Within r2SCAN+rVV10, beta-SnS is found to have a c-axis hole effective mass of 0.061 m₀, a hole effective mass along the a axis of 0.17 m₀ and a b-axis hole mass mh,b of 0.63 m₀. Experimentally, SnS (orthorhombic, Pnma) has a hole mass of 0.95 m_e (density-of-states) and a hole mass of 0.2 m_e (single crystal, in the basal plane, infrared free-carrier reflection).